Computed values

Q: What does r2SCAN with HSE06 band edges give for iridium oxide in contact with indium arsenide (110) (remark: this method failed a lab check: a barrier's change between two contacts on one III–V crystal; this method failed a lab check: a barrier's change between two nitrides or other such compounds on Si or Ge)?
A: The electron barrier is -0.428 eV and the hole barrier is 0.677 eV.

Task: estimate the r2SCAN+rVV10 result for ruthenium disulfide (100) covered by cubic zinc sulfide (110).
Answer: work of separation 0.776 J/m², shortest distance across 2.34 Å and interface dipole 0.269 eV

Task: estimate the r²SCAN result for lanthanum monosilicide in contact with silicon(110).
Answer: interface energy 0.534 J/m²

Task: estimate the r2SCAN+rVV10 result for P63mc GaN(11-20) on C2/c Y2MoO6(010), fit 2.
Answer: work of separation 2.34 J/m², shortest distance across 1.82 Å and interface dipole 0.0647 eV

Q: What does r2SCAN+rVV10 with HSE06 band edges give for rhombohedral alumina(01-12) with a boron arsenide (110) overlayer?
A: The valence offset (film less substrate) is 4.72 eV and the conduction offset (film less substrate) is -1.72 eV.

Q: What does r2SCAN+rVV10 give for molybdenum(100) covered by ruthenium dioxide (110)?
A: The work of separation is 5.23 J/m², the shortest distance across is 2.01 Å and the contact potential is 1.60 eV.

Q: What does r2SCAN+rVV10 with HSE06 band edges give for rubidium selenide (111) with a magnesium chloride (0001) overlayer?
A: The valence offset (film less substrate) is -5.37 eV and the conduction offset (film less substrate) is -0.998 eV.

Task: estimate the r²SCAN result for the a-Al2Zr2O7/4H-SiC insulator-semiconductor interface (remark: a learned potential made the glass).
Answer: insulator density 4.21 g/cm³ and insulator's optical permittivity 3.60

Q: What does r2SCAN+rVV10 give for Ag(111) on CaWO4(112) (scheelite structure) (remark: this method failed a lab check: a work of adhesion's change between two substrates)?
A: The work of separation is 0.530 J/m², the work of adhesion (at most twice the metal's surface energy) is 0.526 J/m² and the contact angle is 125 degrees.

Task: estimate the r²SCAN result for the interface between Au3Tl and a-ZrO2 (remark: a learned potential made the glass; this method failed a lab check: effective work function on HfO₂).
Answer: effective work function 4.42 eV

Task: estimate the HSE06+SOC result for the InGaAs (In fraction 0.875)/aluminum antimonide heterojunction grown on Al0.5625Ga0.4375As0.3125Sb0.6875(001).
Answer: electron barrier from the first layer into the second 1.21 eV, hole barrier from the first layer into the second -0.301 eV, calculated first layer's gap 0.352 eV and calculated second layer's gap 1.26 eV

Q: What does r2SCAN+rVV10 with HSE06 band edges give for Sr3GeO(100) with a germanium(110) overlayer?
A: The valence offset (film less substrate) is -0.121 eV and the conduction offset (film less substrate) is -0.108 eV.